First-principles data

crystal; symmetry; case; theory; remark; result
(101)-oriented Sc₂HfIn₃ surface; P4/mmm; 9.2 Å film; PET-OMAD-S (machine-learned potential); -; surface energy per unit area 1.42 J/m2
SrHN; I4mm; -; r2SCAN+SOC; -; effective mass of electrons 0.32 m0
cubic perovskite BaOsO₃; -; -; r2SCAN meta-GGA; -; "electronic DOS in a window of about ±0.4 eV centered on the Fermi energy 0.342 states/eV per atom; spin polarization around the Fermi energy -27.22 %; highest spin moment of any atom 1.014 Bohr magnetons"
Pt2CoPdNi12; Fmm2; -; revTPSS; doubtful: it includes the strain energy of another functional's geometry; enthalpy of formation 0.01 eV/atom